RPBE on r2SCAN geometries predicts that one impact of a neutral 25 eV Ar atom on α-quartz SiO2(0001) with 9.7 geminal silanols per nm², after adding 5.6 HCl per nm² (incident along the normal, on a line that passes 1.41 Å from Cl 2.6 Å above the top and 1.92 Å from H 2.7 Å above the top, slab at 0 K) (remark: not checked against measurements; a longer run might end differently; one trajectory, not a mean; too near zero to tell its sign) has an energy of the relaxed post-impact slab and all outgoing species at rest, relative to the initial slab plus the isolated projectile of -0.11 eV.
RPBE on r2SCAN geometries predicts that one impact of a neutral 25 eV Ar atom on Cl-Ge(100)(2×1) with one Ge-Cl bond on each dimer atom (normal incidence, impact parameter 0.90 Å to Cl (2.0 Å above the top) and 0.65 Å to Ge (at the top), slab at 0 K) (remark: not checked against measurements; one trajectory, not a mean) has an energy of the relaxed post-impact slab and all outgoing species at rest, relative to the initial slab plus the isolated projectile of 1.92 eV.
r2SCAN+rVV10 on r2SCAN geometries predicts that one impact of a neutral 25 eV Cl atom on clean Si(100)-p(2×2) (buckled dimers) + 13.5 F/nm² (0° incidence (along the normal), aimed 0.1 Å from the top Si atom, passing an F 0.8 Å above the top at 1.30 Å and another F 0.6 Å above the top at 1.50 Å, slab temperature 0 K) (remark: not checked against measurements; one trajectory, not a mean) has a lasting ΔE: relaxed slab with Cl and whatever it lost, at rest, minus pristine slab and free Cl of 0.02 eV.
r2SCAN+rVV10 on r2SCAN geometries gives one impact of a neutral 50 eV Ar atom on self-supported h-BN sheet one atomic layer thick (incident at 30° from the normal, on a line that passes 1.01 Å from N at the top and 0.24 Å from B at the top, slab at 0 K) (remark: not checked against measurements; one trajectory, not a mean) an energy of the relaxed post-impact slab and all outgoing species at rest, relative to the initial slab plus the isolated projectile of 16.43 eV.